Computed values

Crystal  Symmetry  System  Functional  Remark  Hole effective mass m<sub>h</sub>* harmonically averaged over directions [m_e]
GaAl6BN8  P3m1  on the lattice of InAl6BN8  SCAN  -  0.724
trigonal Nb<sub>2</sub>SrS<sub>6</sub>  P-31m  -  DFT-LDA  -  0.565
trigonal CrKS<sub>2</sub>O<sub>8</sub>  P-3  -  HSE06 hybrid DFT  doubtful  6.966
skippenite (Bi<sub>2</sub>Se<sub>2</sub>Te)  -  uniaxial strain ε = +2.4% along [0001]  r2SCAN+D3(BJ)  doubtful: two programs disagree under rev-vdW-DF2  0.451